Calculated properties

HSE06 hybrid DFT run on rhombohedral MnSe (manganese selenide) (No. 166), point defect Se_{Mn}^{0} (7-fold site), calculated in a cell of 24 atoms (remark: not the ground state) finished: total spin magnetic moment of the cell = 51 Bohr magnetons, highest spin magnetic moment among all atomic sites = 4.564 Bohr magnetons
DD-PBE0 run on AgZn3GaS5 (P1), In substituting for Zn (site 4 of 6), 1 in 12 finished: computed largest energy gap near the Fermi level = 1.633 eV, computed energy gap between occupied and unoccupied states = 0.610 eV, total spin magnetic moment of the cell = 1 Bohr magnetons, highest spin magnetic moment among all atomic sites = 0.231 Bohr magnetons
HSEsol run on fluorite-type CoSi2 finished: near-Fermi-level density of states (DOS, window half-width ≈ 0.4 eV) = 0.275 states/eV per atom
WC run on trigonal MgHg2ZnS4 (magnesium mercury zinc sulfide) (No. 156) finished: computed largest energy gap near the Fermi level = 0.322 eV, computed energy gap between occupied and unoccupied states = 0.322 eV
r2SCAN meta-GGA run on rhombohedral intermetallic Ti3Nb2Al2 (No. 166), (0001) surface, 13.3-Å-thick slab finished: surface formation energy = 2.53 J/m2
SG4 run on monoclinic Nb3HfCN2 (No. 5), point defect Si_{C}, sublattice concentration 1/5 finished: near-Fermi-level density of states (DOS, window half-width ≈ 0.4 eV) = 0.425 states/eV per atom
HSE06 hybrid DFT run on MnFeCo6Ni6 (P-6) finished: near-Fermi-level density of states (DOS, window half-width ≈ 0.4 eV) = 0.386 states/eV per atom, spin polarisation near the Fermi level = -40.80 %, highest spin magnetic moment among all atomic sites = 3.834 Bohr magnetons
r2SCAN meta-GGA run on monoclinic intermetallic Pt5Ag7 (No. 6), point defect Pt_{Ag}^{0} (site 3 of 7), calculated in a cell of 36 atoms finished: mean radial displacement of the defect's first coordination shell (positive outward) = -0.012 Å, maximum host-atom displacement = 0.036 Å
BEEF-vdW run on trigonal intermetallic SrCaAu2Zn2 (No. 164), (11-20) surface, 4.5-Å-thick slab finished: WF = 3.37 eV
HSE06@PBE run on monoclinic Al2GaInP2Sb2 (No. 8), (010) surface, 8.3-Å-thick slab finished: computed min. direct gap = 1.645 eV
DFT-LDA run on orthorhombic Fe3Ga2Si4 (iron gallium silicide) (No. 63) finished: computed bandgap energy = 0.00 eV
DFT (PBEsol) run on orthorhombic intermetallic Ag2CuSn (No. 59), (100) surface, 4.6-Å-thick slab finished: WF = 4.52 eV
r2SCAN meta-GGA run on rhombohedral intermetallic SrIrCuZn (No. 160), (11-20) surface, 6.4-Å-thick slab finished: computed bandgap energy = 0.00 eV
HSE06 hybrid DFT run on PtSe2Br2, point defect Se_{Br}^{0} in a sheet, calculated in a cell of 20 atoms (remark: doubtful) finished: CBM depth below vacuum = 5.48 eV
HSE06 hybrid DFT run on CaNiSb2 (P4/nmm), (100) surface, 6.5 Å film (remark: doubtful: it includes the strain energy of another functional's geometry) finished: surface formation energy = 0.78 J/m2
MACE-MPA-0 (machine-learned potential) run on Mg3RhAg2 (P-3m1), neutral Rh vacancy, 48-atom cell, from the pure elements finished: formation energy E_f = 1.17 eV
PET-MAD-S 1.6+D3(BJ) (machine-learned potential) run on monoclinic CuZnGaSe3 (copper zinc gallium selenide) (No. 8), (010) surface, 7.9-Å-thick slab finished: surface formation energy = 0.55 J/m2
HSE06 hybrid DFT run on monoclinic Tl4CdHgSe4 (thallium cadmium mercury selenide) (No. 10) finished: formation energy = -0.35 eV per atom
HSE06 hybrid DFT run on intermetallic HfZrMo, (100) surface slab, ~8 Å thick, outermost Zr replaced by Sc finished: near-Fermi-level density of states (DOS, window half-width ≈ 0.2 eV) = 0.846 states/eV per atom
r2SCAN+rVV10 run on SnZnCrSe4 (Imma), Ga substituting for Sn, 1 in 4 (remark: doubtful: it includes the strain energy of another functional's geometry) finished: energy of substitution = -0.78 eV
HSE06 hybrid DFT run on tetragonal FeKFCl2 (No. 123) (remark: doubtful) finished: computed largest energy gap near the Fermi level = 4.125 eV
WC run on MnFePd3Ni3 (P4mm), Ag substituting for Mn, 1 in 4 finished: near-Fermi-level density of states (DOS, window half-width ≈ 0.4 eV) = 0.800 states/eV per atom, spin polarisation near the Fermi level = -36.30 %, total spin magnetic moment of the cell = 34.03 Bohr magnetons, highest spin magnetic moment among all atomic sites = 3.652 Bohr magnetons
DFT (PBEsol) run on Heusler Co2TiGe, (110) surface, 4.1-Å-thick slab finished: WF = 4.15 eV
DFT-LDA run on cubic La4Ge3 (lanthanum germanide) (No. 220), point defect Ge_{i}^{0}, calculated in a cell of 28 atoms finished: near-Fermi-level density of states (DOS, window half-width ≈ 0.4 eV) = 0.599 states/eV per atom
MS-PBEl run on WFeCo2 (P4/mmm), Au substituting for Fe, 1 in 8 finished: near-Fermi-level density of states (DOS, window half-width ≈ 0.4 eV) = 0.704 states/eV per atom
r2SCAN meta-GGA run on tetragonal RbCaSb (rubidium calcium antimonide) (No. 129), (100) surface, 10.7-Å-thick slab finished: surface formation energy = 0.45 J/m2
MS0 run on Mg2SeTe (R-3m), (10-10) surface, 10.4 Å film finished: computed min. direct gap = 0.769 eV
DFT (PBEsol) run on Ni5Si (P-62m) finished: elastic tensor component C33 = 409.5 GPa, elastic tensor component C44 = 61.24 GPa, Poisson's ratio (Voigt–Reuss–Hill average) = 0.352, longitudinal wave speed cL in a polycrystal = 6.329 km/s, transverse elastic wave velocity in the polycrystal = 3.022 km/s, θD from the mean sound velocity = 464.4 K
r2SCAN meta-GGA run on D022 InPd3, point defect Ag_{Pd} (site 1 of 2), sublattice concentration 1/24 finished: energy of substitution = 0.21 eV
HSE06 hybrid DFT run on HfSi2 (hafnium silicide), (0001) surface slab, ~11 Å thick, outermost Hf replaced by Zr finished: WF = 3.37 eV
HISS run on intermetallic Mg2LaZn2, (100) surface slab, ~9 Å thick, indexed on the ordered crystal's axes finished: computed bandgap energy = 0.00 eV
DFT (PBEsol) run on cubic Rb2NaVF6 (rubidium sodium vanadium fluoride) (No. 225), point defect Va_{F}^{0}, calculated in a cell of 30 atoms finished: maximum host-atom displacement = 0.162 Å